{"formula": "monoclinic Sc₂Gd₂BI₅", "sg": "C2/m, #12", "xc": "r2SCAN+rVV10", "ΔH_f [eV/atom]": -1.23}
{"formula": "triclinic C₂H₉N₄O₄PS", "sg": "P-1, #2", "xc": "r2SCAN+rVV10", "hole mass m_h at 8° off the b-axis [m0]": 2.9, "hole effective mass at 8° from the normal to the bc plane [m0]": 10}
{"formula": "cubic Sc₆YTe₈", "sg": "Fm-3m, #225", "xc": "r2SCAN+rVV10", "rigidity modulus [GPa]": 38.0, "elastic modulus (E) [GPa]": 94.4, "Poisson's ratio ν": 0.24, "ρ_calc [g/cm3]": 5.69, "bulk modulus [GPa]": 61.0, "elastic anisotropy index Aᵁ": 0.98}
{"formula": "tetragonal Zn₄Mg₄Ba₅", "sg": "I4/m, #87", "xc": "r2SCAN", "partial DOS of Ba 5d states at E_F per eV and Ba atom": 1.21, "partial DOS of Zn 3d states at E_F per eV and Zn atom": 0.004}